Relaxed structures from a DFT study of the ligand transfer F* + Zn(C2H5)2 → C2H5* + ZnF(C2H5), which hands C2H5 to a top Al atom (originally bonded to 4 F and 2 O) on amorphous AlOF

They can include metastable forms and reference structures, such as a clean host or a free molecule. Learned potentials proposed many of the starting structures, and made any amorphous part.

A slab (Al36C4F36H10O36Zn), relaxed in r2SCAN+rVV10 with the first 50 atoms held:
123
Lattice="11.8 0 0 0 11.8 0 0 0 25" pbc="T T F"
F 10.697 7.894 6
F 9.956 0.698 6.312
F 0.081 10.541 6.388
F 7.578 2.884 6.626
F 10.168 3.12 6.922
Al 11.182 9.065 7.038
F 0.736 4.896 7.112
F 4.406 11.67 7.09
F 0.494 1.266 7.216
F 5.581 4.692 7.21
Al 8.903 1.732 7.39
Al 10.992 11.716 7.613
F 3.149 5.864 7.743
O 7.801 0.434 7.751
O 10.007 10.14 7.834
Al 11.315 3.894 7.93
F 7.989 8.231 7.868
F 2.638 10.022 7.952
Al 6.657 3.512 8.078
O 0.449 8.503 8.326
O 5.63 2.116 8.474
Al 1.987 4.706 8.517
Al 3.735 11.307 8.586
O 10.121 1.186 8.706
Al 4.669 5.369 8.722
Al 6.506 0.613 8.793
F 8.25 3.054 8.789
O 0.904 3.211 8.783
F 10.396 4.955 8.819
Al 1.187 1.349 8.881
O 0.516 11.398 8.9
O 2.969 1.115 9.017
O 3.532 3.892 8.958
O 5.281 7.063 9.12
Al 8.951 9.459 9.069
Al 6.886 7.761 9.151
Al 1.305 9.852 9.228
F 1.041 6.029 9.378
O 5.343 11.234 9.398
Al 4.187 2.355 9.492
O 6.14 4.533 9.494
Al 11.675 7.544 9.806
O 9.956 8.141 9.762
O 7.263 9.385 9.835
O 7.86 6.577 10.014
F 2.766 10.49 10.148
Al 9.255 0.782 10.188
F 3.42 5.972 10.242
F 9.342 10.8 10.253
O 7.462 0.971 10.381
F 0.782 1.448 10.601
O 0.743 8.888 10.709
Al 5.927 10.291 10.816
Al 6.994 5.261 10.899
Al 4.436 7.228 10.889
O 4.886 8.912 11.002
O 4.977 2.043 11.069
Al 9.279 7.049 11.059
O 10.999 6.373 11.158
Al 6.721 2.132 11.528
F 2.426 3.453 11.516
O 10.029 1.212 11.639
O 7.495 3.7 11.725
O 5.578 6.075 11.683
F 0.001 3.479 11.763
O 4.721 11.152 12.004
F 2.698 1.107 12.082
Al 1.171 2.131 12.149
O 3.218 7.782 12.222
Al 11.631 5.163 12.25
O 8.246 5.963 12.295
Al 3.748 9.6 12.285
O 9.2 8.206 12.433
Al 0.638 9.36 12.39
F 6.947 9.904 12.395
Al 4.516 1.054 12.589
O 2.115 10.234 12.839
Al 10.596 0.264 12.933
O 10.98 10.246 12.904
O 1.419 5.41 12.95
O 6.368 1.271 13.065
Al 2.838 4.147 13.126
O 0.494 0.797 13.168
F 10.255 4.686 13.208
F 0.696 7.867 13.25
F 4.106 2.887 13.33
Al 8.314 4.442 13.273
Al 9.291 9.736 13.337
Al 5.434 6.009 13.428
Al 2.377 6.856 13.48
O 8.964 11.504 13.625
F 1.654 2.964 13.736
O 3.773 5.537 13.678
Al 8.184 7.268 13.66
F 6.534 4.75 13.913
O 6.365 7.441 13.877
F 4.683 9.355 13.865
Al 1.889 11.668 13.878
Al 6.449 9.248 14.035
F 3.556 0.465 14.132
F 8.504 2.97 14.084
Al 7.481 0.533 14.229
O 8.19 8.937 14.496
H 10.636 2.19 14.734
F 8.652 5.924 14.676
F 6.479 10.898 14.7
F 2.5 7.477 15.014
H 5.561 2.91 15.414
F 1.369 11.188 15.365
C 10.839 1.797 15.742
H 10.367 0.812 15.832
F 7.687 1.117 15.766
H 0.118 1.637 15.816
C 5.46 3.128 16.479
H 6.638 4.949 16.546
H 4.498 3.64 16.615
H 10.864 3.708 16.729
C 10.309 2.765 16.801
Zn 8.41 3.188 16.764
H 5.384 2.166 16.99
C 6.638 3.952 17.006
H 10.55 2.367 17.793
H 6.502 4.139 18.077

A slab (Al36C4F36H10O36Zn), relaxed in r2SCAN+rVV10 with the first 50 atoms held:
123
Lattice="11.8 0 0 0 11.8 0 0 0 25" pbc="T T F"
F 10.697 7.894 6
F 9.956 0.698 6.312
F 0.081 10.541 6.388
F 7.578 2.884 6.626
F 10.168 3.12 6.922
Al 11.182 9.065 7.038
F 0.736 4.896 7.112
F 4.406 11.67 7.09
F 0.494 1.266 7.216
F 5.581 4.692 7.21
Al 8.903 1.732 7.39
Al 10.992 11.716 7.613
F 3.149 5.864 7.743
O 7.801 0.434 7.751
O 10.007 10.14 7.834
Al 11.315 3.894 7.93
F 7.989 8.231 7.868
F 2.638 10.022 7.952
Al 6.657 3.512 8.078
O 0.449 8.503 8.326
O 5.63 2.116 8.474
Al 1.987 4.706 8.517
Al 3.735 11.307 8.586
O 10.121 1.186 8.706
Al 4.669 5.369 8.722
Al 6.506 0.613 8.793
F 8.25 3.054 8.789
O 0.904 3.211 8.783
F 10.396 4.955 8.819
Al 1.187 1.349 8.881
O 0.516 11.398 8.9
O 2.969 1.115 9.017
O 3.532 3.892 8.958
O 5.281 7.063 9.12
Al 8.951 9.459 9.069
Al 6.886 7.761 9.151
Al 1.305 9.852 9.228
F 1.041 6.029 9.378
O 5.343 11.234 9.398
Al 4.187 2.355 9.492
O 6.14 4.533 9.494
Al 11.675 7.544 9.806
O 9.956 8.141 9.762
O 7.263 9.385 9.835
O 7.86 6.577 10.014
F 2.766 10.49 10.148
Al 9.255 0.782 10.188
F 3.42 5.972 10.242
F 9.342 10.8 10.253
O 7.462 0.971 10.381
F 0.786 1.447 10.603
O 0.744 8.888 10.709
Al 5.927 10.29 10.817
Al 6.995 5.261 10.898
Al 4.437 7.227 10.89
O 4.887 8.911 11.003
O 4.974 2.044 11.072
Al 9.28 7.048 11.059
O 11.001 6.373 11.157
Al 6.72 2.131 11.528
F 2.434 3.451 11.519
O 10.031 1.211 11.638
O 7.497 3.699 11.719
O 5.579 6.074 11.684
F 0.006 3.481 11.761
O 4.722 11.151 12.005
F 2.698 1.108 12.089
Al 1.172 2.132 12.152
Al 11.635 5.164 12.25
O 3.218 7.782 12.222
O 8.25 5.961 12.294
Al 3.749 9.599 12.286
O 9.203 8.204 12.435
Al 0.64 9.358 12.389
F 6.95 9.902 12.395
Al 4.517 1.052 12.592
O 2.115 10.234 12.841
Al 10.597 0.261 12.929
O 1.423 5.409 12.95
O 10.982 10.245 12.902
O 6.368 1.269 13.064
Al 2.843 4.146 13.128
O 0.492 0.801 13.173
F 10.26 4.687 13.206
F 0.696 7.865 13.25
Al 8.318 4.436 13.267
Al 9.294 9.734 13.34
F 4.11 2.886 13.351
Al 5.44 6.005 13.43
Al 2.38 6.855 13.48
O 8.97 11.504 13.63
F 1.656 2.965 13.737
O 3.777 5.536 13.68
Al 8.188 7.264 13.661
F 6.54 4.743 13.904
O 6.369 7.438 13.877
F 4.686 9.352 13.865
Al 1.886 11.667 13.88
Al 6.453 9.245 14.035
F 3.554 0.46 14.135
F 8.518 2.956 14.062
Al 7.483 0.533 14.228
O 8.193 8.933 14.497
H 10.707 2.298 14.749
F 8.653 5.916 14.676
F 6.483 10.895 14.697
F 2.501 7.478 15.014
F 1.357 11.19 15.365
H 10.36 0.904 15.801
F 7.666 1.123 15.765
C 10.851 1.884 15.756
H 0.123 1.702 15.881
H 5.979 3.454 16.03
Zn 8.382 3.24 16.708
H 6.517 4.965 16.742
C 10.282 2.836 16.81
H 10.837 3.782 16.773
C 6.551 3.875 16.865
H 10.487 2.425 17.805
C 5.886 3.484 18.191
H 5.876 2.4 18.328
H 4.847 3.824 18.254
H 6.413 3.907 19.05

A slab (Al36C4F36H10O36Zn), relaxed in r2SCAN+rVV10 with the first 50 atoms held:
123
Lattice="11.8 0 0 0 11.8 0 0 0 25" pbc="T T F"
F 10.697 7.894 6
F 9.956 0.698 6.312
F 0.081 10.541 6.388
F 7.578 2.884 6.626
F 10.168 3.12 6.922
Al 11.182 9.065 7.038
F 0.736 4.896 7.112
F 4.406 11.67 7.09
F 0.494 1.266 7.216
F 5.581 4.692 7.21
Al 8.903 1.732 7.39
Al 10.992 11.716 7.613
F 3.149 5.864 7.743
O 7.801 0.434 7.751
O 10.007 10.14 7.834
Al 11.315 3.894 7.93
F 7.989 8.231 7.868
F 2.638 10.022 7.952
Al 6.657 3.512 8.078
O 0.449 8.503 8.326
O 5.63 2.116 8.474
Al 1.987 4.706 8.517
Al 3.735 11.307 8.586
O 10.121 1.186 8.706
Al 4.669 5.369 8.722
Al 6.506 0.613 8.793
F 8.25 3.054 8.789
O 0.904 3.211 8.783
F 10.396 4.955 8.819
Al 1.187 1.349 8.881
O 0.516 11.398 8.9
O 2.969 1.115 9.017
O 3.532 3.892 8.958
O 5.281 7.063 9.12
Al 8.951 9.459 9.069
Al 6.886 7.761 9.151
Al 1.305 9.852 9.228
F 1.041 6.029 9.378
O 5.343 11.234 9.398
Al 4.187 2.355 9.492
O 6.14 4.533 9.494
Al 11.675 7.544 9.806
O 9.956 8.141 9.762
O 7.263 9.385 9.835
O 7.86 6.577 10.014
F 2.766 10.49 10.148
Al 9.255 0.782 10.188
F 3.42 5.972 10.242
F 9.342 10.8 10.253
O 7.462 0.971 10.381
F 0.766 1.447 10.594
O 0.731 8.895 10.71
Al 5.925 10.29 10.815
Al 6.993 5.262 10.898
Al 4.435 7.227 10.886
O 4.884 8.91 10.995
O 4.98 2.051 11.063
Al 9.277 7.053 11.059
O 10.994 6.371 11.155
Al 6.719 2.133 11.527
F 2.431 3.469 11.493
O 10.019 1.192 11.659
O 7.487 3.706 11.733
O 5.576 6.073 11.681
F 0.002 3.471 11.761
F 2.718 1.128 12.028
O 4.715 11.149 12
Al 1.186 2.121 12.136
Al 11.627 5.156 12.24
O 3.212 7.78 12.212
O 8.239 5.969 12.297
Al 3.736 9.599 12.268
O 9.197 8.212 12.433
Al 0.613 9.373 12.391
F 6.939 9.903 12.395
Al 4.502 1.055 12.569
O 2.107 10.228 12.822
O 1.414 5.415 12.936
O 10.966 10.265 12.935
Al 10.588 0.301 13.003
O 6.347 1.266 13.054
Al 2.837 4.155 13.101
O 0.526 0.786 13.158
F 10.251 4.685 13.203
F 0.687 7.875 13.244
F 4.104 2.896 13.332
Al 8.305 4.453 13.278
Al 9.275 9.747 13.334
Al 5.429 6.005 13.424
Al 2.364 6.862 13.47
O 8.93 11.506 13.647
F 1.657 2.972 13.706
O 3.767 5.541 13.671
Al 8.18 7.272 13.659
F 6.522 4.749 13.939
O 6.358 7.435 13.876
F 4.667 9.344 13.853
Al 1.872 11.632 13.892
Al 6.433 9.236 14.031
F 3.52 0.47 14.115
F 8.498 2.975 14.075
Al 7.434 0.51 14.219
O 8.176 8.937 14.493
H 10.579 1.939 14.611
F 8.647 5.923 14.672
F 6.444 10.881 14.704
F 2.481 7.46 15.014
F 1.366 11.069 15.355
F 7.539 1.152 15.748
C 10.654 1.657 15.684
H 10.512 0.573 15.786
H 1.068 1.6 15.788
H 0.351 3.16 16.18
C 0.206 2.08 16.256
Zn 9.148 2.648 16.465
H 7.227 4.213 16.605
H 0.257 1.823 17.316
C 7.925 3.849 17.368
H 8.45 4.734 17.742
H 6.594 2.303 18.149
C 7.142 3.179 18.503
H 6.412 3.856 18.958
H 7.803 2.84 19.305

A slab (Al36C2F35H5O36), relaxed in r2SCAN+rVV10 with the first 50 atoms held:
114
Lattice="11.8 0 0 0 11.8 0 0 0 25" pbc="T T F"
F 10.697 7.894 6
F 9.956 0.698 6.312
F 0.081 10.541 6.388
F 7.578 2.884 6.626
F 10.168 3.12 6.922
Al 11.182 9.065 7.038
F 0.736 4.896 7.112
F 4.406 11.67 7.09
F 0.494 1.266 7.216
F 5.581 4.692 7.21
Al 8.903 1.732 7.39
Al 10.992 11.716 7.613
F 3.149 5.864 7.743
O 7.801 0.434 7.751
O 10.007 10.14 7.834
Al 11.315 3.894 7.93
F 7.989 8.231 7.868
F 2.638 10.022 7.952
Al 6.657 3.512 8.078
O 0.449 8.503 8.326
O 5.63 2.116 8.474
Al 1.987 4.706 8.517
Al 3.735 11.307 8.586
O 10.121 1.186 8.706
Al 4.669 5.369 8.722
Al 6.506 0.613 8.793
F 8.25 3.054 8.789
O 0.904 3.211 8.783
F 10.396 4.955 8.819
Al 1.187 1.349 8.881
O 0.516 11.398 8.9
O 2.969 1.115 9.017
O 3.532 3.892 8.958
O 5.281 7.063 9.12
Al 8.951 9.459 9.069
Al 6.886 7.761 9.151
Al 1.305 9.852 9.228
F 1.041 6.029 9.378
O 5.343 11.234 9.398
Al 4.187 2.355 9.492
O 6.14 4.533 9.494
Al 11.675 7.544 9.806
O 9.956 8.141 9.762
O 7.263 9.385 9.835
O 7.86 6.577 10.014
F 2.766 10.49 10.148
Al 9.255 0.782 10.188
F 3.42 5.972 10.242
F 9.342 10.8 10.253
O 7.462 0.971 10.381
F 0.824 1.46 10.615
O 0.754 8.883 10.708
Al 5.927 10.291 10.815
Al 6.988 5.278 10.88
Al 4.438 7.229 10.903
O 4.882 8.914 10.998
O 4.948 2.042 11.07
Al 9.275 7.064 11.094
O 11.007 6.388 11.188
Al 6.688 2.118 11.497
F 2.465 3.467 11.538
O 10.081 1.258 11.583
O 7.473 3.688 11.634
F 0.04 3.527 11.746
O 5.608 6.092 11.703
O 4.709 11.16 11.996
F 2.684 1.112 12.145
Al 1.181 2.172 12.162
O 3.221 7.793 12.228
Al 11.653 5.193 12.286
Al 3.75 9.612 12.285
O 8.314 5.922 12.371
O 9.176 8.251 12.421
Al 0.645 9.367 12.386
F 6.951 9.95 12.354
Al 4.528 1.048 12.613
O 2.112 10.258 12.841
O 10.988 10.281 12.847
Al 10.614 0.287 12.867
O 6.354 1.302 13.043
O 1.454 5.429 12.981
Al 2.887 4.168 13.143
Al 8.364 4.273 13.099
O 0.471 0.868 13.206
F 10.267 4.614 13.224
F 0.719 7.89 13.273
Al 9.28 9.805 13.285
F 4.133 2.898 13.37
Al 5.54 6.023 13.457
Al 2.419 6.871 13.503
O 9.002 11.589 13.587
O 3.851 5.552 13.686
F 8.594 2.722 13.781
F 1.679 3 13.752
Al 8.315 7.316 13.801
F 4.711 9.354 13.848
F 6.685 4.748 13.947
O 6.444 7.462 13.926
Al 1.895 11.711 13.864
Al 6.485 9.303 14.017
F 3.581 0.461 14.153
Al 7.525 0.638 14.213
O 8.199 9.096 14.476
F 6.48 10.986 14.632
H 10.364 6.392 15.038
F 2.529 7.465 15.047
C 9.297 6.471 15.289
H 8.952 4.268 15.407
F 1.36 11.263 15.357
F 7.653 1.25 15.736
C 8.853 5.185 16.001
H 9.268 7.276 16.034
H 7.811 5.234 16.321
H 9.454 4.988 16.892

A slab (Al36C4F36H10O36Zn), relaxed in r2SCAN+rVV10 with the first 50 atoms held:
123
Lattice="11.8 0 0 0 11.8 0 0 0 25" pbc="T T F"
F 10.697 7.894 6
F 9.956 0.698 6.312
F 0.081 10.541 6.388
F 7.578 2.884 6.626
F 10.168 3.12 6.922
Al 11.182 9.065 7.038
F 0.736 4.896 7.112
F 4.406 11.67 7.09
F 0.494 1.266 7.216
F 5.581 4.692 7.21
Al 8.903 1.732 7.39
Al 10.992 11.716 7.613
F 3.149 5.864 7.743
O 7.801 0.434 7.751
O 10.007 10.14 7.834
Al 11.315 3.894 7.93
F 7.989 8.231 7.868
F 2.638 10.022 7.952
Al 6.657 3.512 8.078
O 0.449 8.503 8.326
O 5.63 2.116 8.474
Al 1.987 4.706 8.517
Al 3.735 11.307 8.586
O 10.121 1.186 8.706
Al 4.669 5.369 8.722
Al 6.506 0.613 8.793
F 8.25 3.054 8.789
O 0.904 3.211 8.783
F 10.396 4.955 8.819
Al 1.187 1.349 8.881
O 0.516 11.398 8.9
O 2.969 1.115 9.017
O 3.532 3.892 8.958
O 5.281 7.063 9.12
Al 8.951 9.459 9.069
Al 6.886 7.761 9.151
Al 1.305 9.852 9.228
F 1.041 6.029 9.378
O 5.343 11.234 9.398
Al 4.187 2.355 9.492
O 6.14 4.533 9.494
Al 11.675 7.544 9.806
O 9.956 8.141 9.762
O 7.263 9.385 9.835
O 7.86 6.577 10.014
F 2.766 10.49 10.148
Al 9.255 0.782 10.188
F 3.42 5.972 10.242
F 9.342 10.8 10.253
O 7.462 0.971 10.381
F 0.798 1.446 10.612
O 0.738 8.891 10.702
Al 6.986 5.273 10.886
Al 4.456 7.24 10.908
Al 5.997 10.325 10.853
O 4.94 2.039 11.071
Al 9.255 7.073 11.077
O 5.001 8.903 11.114
O 10.98 6.396 11.187
Al 6.682 2.117 11.493
F 2.434 3.455 11.526
O 10.033 1.257 11.614
O 7.481 3.679 11.647
F 0.013 3.509 11.729
O 5.598 6.075 11.709
O 4.74 11.151 12.04
F 2.67 1.104 12.139
Al 1.154 2.151 12.159
O 3.208 7.805 12.195
F 7.356 10.352 12.153
Al 11.626 5.178 12.255
Al 3.768 9.608 12.32
O 8.275 5.92 12.365
O 9.014 8.26 12.384
Al 0.56 9.407 12.368
Al 4.514 1.054 12.618
O 10.836 10.279 12.739
O 2.074 10.252 12.834
Al 10.573 0.282 12.901
O 1.418 5.435 12.948
Al 8.972 9.921 13.036
O 6.332 1.354 13.06
Al 2.844 4.171 13.124
Al 8.332 4.29 13.124
O 0.449 0.844 13.209
F 10.246 4.616 13.193
F 0.675 7.914 13.24
F 4.091 2.903 13.366
Al 5.489 5.997 13.46
Al 2.371 6.889 13.458
F 1.634 3.004 13.738
O 3.799 5.555 13.67
Al 8.223 7.308 13.73
O 8.988 11.655 13.695
F 4.604 9.325 13.945
Al 1.874 11.692 13.868
F 8.548 2.835 13.966
F 6.629 4.733 13.953
O 6.383 7.426 13.984
F 3.55 0.462 14.159
Al 7.457 0.638 14.224
O 8.144 9.131 14.488
F 6.42 10.963 14.517
Al 6.247 9.143 14.608
F 2.473 7.466 15.01
H 10.199 6.343 15.095
H 8.894 5.223 15.18
C 9.107 6.308 15.201
F 1.327 11.245 15.361
F 7.528 1.132 15.799
F 6.263 9.069 16.301
Zn 8.419 9.719 16.317
C 8.745 6.761 16.623
H 7.67 6.892 16.769
H 9.24 7.712 16.866
H 9.096 6.063 17.387
H 10.207 10.572 17.824
C 9.118 10.528 17.905
H 8.751 11.556 17.889
H 9.053 8.77 19.204
C 8.682 9.796 19.174
H 7.595 9.754 19.265
H 9.065 10.303 20.064

A slab (Al36C4F36H10O36Zn), relaxed in r2SCAN+rVV10 with the first 50 atoms held:
123
Lattice="11.8 0 0 0 11.8 0 0 0 25" pbc="T T F"
F 10.697 7.894 6
F 9.956 0.698 6.312
F 0.081 10.541 6.388
F 7.578 2.884 6.626
F 10.168 3.12 6.922
Al 11.182 9.065 7.038
F 0.736 4.896 7.112
F 4.406 11.67 7.09
F 0.494 1.266 7.216
F 5.581 4.692 7.21
Al 8.903 1.732 7.39
Al 10.992 11.716 7.613
F 3.149 5.864 7.743
O 7.801 0.434 7.751
O 10.007 10.14 7.834
Al 11.315 3.894 7.93
F 7.989 8.231 7.868
F 2.638 10.022 7.952
Al 6.657 3.512 8.078
O 0.449 8.503 8.326
O 5.63 2.116 8.474
Al 1.987 4.706 8.517
Al 3.735 11.307 8.586
O 10.121 1.186 8.706
Al 4.669 5.369 8.722
Al 6.506 0.613 8.793
F 8.25 3.054 8.789
O 0.904 3.211 8.783
F 10.396 4.955 8.819
Al 1.187 1.349 8.881
O 0.516 11.398 8.9
O 2.969 1.115 9.017
O 3.532 3.892 8.958
O 5.281 7.063 9.12
Al 8.951 9.459 9.069
Al 6.886 7.761 9.151
Al 1.305 9.852 9.228
F 1.041 6.029 9.378
O 5.343 11.234 9.398
Al 4.187 2.355 9.492
O 6.14 4.533 9.494
Al 11.675 7.544 9.806
O 9.956 8.141 9.762
O 7.263 9.385 9.835
O 7.86 6.577 10.014
F 2.766 10.49 10.148
Al 9.255 0.782 10.188
F 3.42 5.972 10.242
F 9.342 10.8 10.253
O 7.462 0.971 10.381
F 0.802 1.458 10.613
O 0.74 8.889 10.702
Al 6.982 5.276 10.881
Al 4.455 7.24 10.912
Al 5.995 10.327 10.851
O 4.937 2.042 11.069
Al 9.256 7.074 11.078
O 5.001 8.903 11.116
O 10.978 6.394 11.2
Al 6.678 2.118 11.488
F 2.431 3.472 11.534
O 10.048 1.264 11.601
O 7.477 3.683 11.629
O 5.605 6.08 11.716
F 0.007 3.517 11.755
O 4.735 11.153 12.039
F 2.675 1.116 12.132
F 7.352 10.383 12.134
Al 1.16 2.16 12.162
O 3.209 7.807 12.198
Al 11.618 5.185 12.286
Al 3.77 9.61 12.323
O 8.291 5.917 12.394
O 9.003 8.277 12.361
Al 0.561 9.409 12.366
Al 4.511 1.056 12.617
O 10.839 10.287 12.727
O 2.075 10.254 12.836
Al 10.58 0.291 12.892
O 1.418 5.441 12.971
Al 8.968 9.943 13.004
O 6.323 1.36 13.054
Al 2.848 4.178 13.134
Al 8.333 4.262 13.106
O 0.454 0.85 13.21
F 10.237 4.609 13.238
F 0.68 7.92 13.244
F 4.095 2.91 13.368
Al 5.507 6.002 13.469
Al 2.377 6.896 13.467
F 1.642 3.006 13.747
O 3.811 5.562 13.673
Al 8.246 7.333 13.733
O 8.992 11.67 13.675
F 8.54 2.75 13.87
F 4.618 9.325 13.945
Al 1.869 11.691 13.875
F 6.655 4.726 13.953
O 6.405 7.425 14.002
F 3.542 0.466 14.159
Al 7.468 0.662 14.213
O 8.132 9.18 14.446
F 6.414 10.992 14.524
Al 6.261 9.164 14.611
H 10.353 6.505 14.975
F 2.484 7.479 15.016
C 9.291 6.591 15.249
H 8.97 4.395 15.42
F 1.318 11.242 15.366
F 7.557 1.153 15.79
C 8.858 5.321 15.997
H 9.305 7.395 16.004
H 7.814 5.368 16.312
F 6.319 9.064 16.302
Zn 8.499 9.629 16.289
H 9.46 5.151 16.893
H 10.313 10.633 17.637
C 9.338 10.219 17.905
H 8.306 0.331 18.09
H 9.53 9.323 18.502
C 8.49 11.231 18.676
H 7.52 10.818 18.955
H 8.997 11.527 19.599

A slab (Al36C2F35H5O36), relaxed in r2SCAN+rVV10 with the first 50 atoms held:
114
Lattice="11.8 0 0 0 11.8 0 0 0 25" pbc="T T F"
F 10.697 7.894 6
F 9.956 0.698 6.312
F 0.081 10.541 6.388
F 7.578 2.884 6.626
F 10.168 3.12 6.922
Al 11.182 9.065 7.038
F 0.736 4.896 7.112
F 4.406 11.67 7.09
F 0.494 1.266 7.216
F 5.581 4.692 7.21
Al 8.903 1.732 7.39
Al 10.992 11.716 7.613
F 3.149 5.864 7.743
O 7.801 0.434 7.751
O 10.007 10.14 7.834
Al 11.315 3.894 7.93
F 7.989 8.231 7.868
F 2.638 10.022 7.952
Al 6.657 3.512 8.078
O 0.449 8.503 8.326
O 5.63 2.116 8.474
Al 1.987 4.706 8.517
Al 3.735 11.307 8.586
O 10.121 1.186 8.706
Al 4.669 5.369 8.722
Al 6.506 0.613 8.793
F 8.25 3.054 8.789
O 0.904 3.211 8.783
F 10.396 4.955 8.819
Al 1.187 1.349 8.881
O 0.516 11.398 8.9
O 2.969 1.115 9.017
O 3.532 3.892 8.958
O 5.281 7.063 9.12
Al 8.951 9.459 9.069
Al 6.886 7.761 9.151
Al 1.305 9.852 9.228
F 1.041 6.029 9.378
O 5.343 11.234 9.398
Al 4.187 2.355 9.492
O 6.14 4.533 9.494
Al 11.675 7.544 9.806
O 9.956 8.141 9.762
O 7.263 9.385 9.835
O 7.86 6.577 10.014
F 2.766 10.49 10.148
Al 9.255 0.782 10.188
F 3.42 5.972 10.242
F 9.342 10.8 10.253
O 7.462 0.971 10.381
F 0.812 1.453 10.614
O 0.752 8.884 10.709
Al 5.928 10.291 10.816
Al 6.993 5.271 10.886
Al 4.44 7.228 10.898
O 4.884 8.914 11
O 4.955 2.041 11.074
Al 9.276 7.061 11.085
O 11.009 6.388 11.171
Al 6.698 2.118 11.51
F 2.454 3.453 11.53
O 10.061 1.243 11.602
F 0.026 3.514 11.746
O 7.479 3.687 11.669
O 5.595 6.077 11.692
O 4.712 11.159 11.998
F 2.676 1.105 12.146
Al 1.167 2.16 12.162
O 3.222 7.79 12.227
Al 11.658 5.191 12.262
O 8.289 5.931 12.34
Al 3.75 9.61 12.286
O 9.19 8.225 12.438
Al 0.645 9.361 12.388
F 6.951 9.939 12.365
Al 4.528 1.047 12.612
O 2.111 10.254 12.841
Al 10.603 0.269 12.88
O 10.984 10.262 12.864
O 1.453 5.424 12.96
O 6.366 1.289 13.054
Al 2.874 4.159 13.131
Al 8.35 4.326 13.149
O 0.462 0.855 13.208
F 10.283 4.674 13.215
F 0.716 7.881 13.271
Al 9.286 9.772 13.314
F 4.124 2.89 13.364
Al 5.506 6.017 13.442
Al 2.413 6.863 13.495
O 8.996 11.557 13.612
F 1.668 2.994 13.746
O 3.829 5.542 13.683
Al 8.266 7.277 13.768
F 8.611 2.834 13.908
F 6.634 4.753 13.95
O 6.405 7.463 13.887
F 4.698 9.363 13.853
Al 1.895 11.707 13.863
Al 6.473 9.28 14.017
F 3.581 0.459 14.152
Al 7.508 0.593 14.232
O 8.193 9.036 14.489
F 6.478 10.95 14.655
F 2.524 7.456 15.041
H 8.92 5.063 15.186
C 8.966 6.168 15.253
H 10.044 6.344 15.365
F 1.366 11.261 15.359
F 7.646 1.209 15.749
H 7.183 6.331 16.521
C 8.256 6.539 16.568
H 8.37 7.603 16.781
H 8.654 5.984 17.419
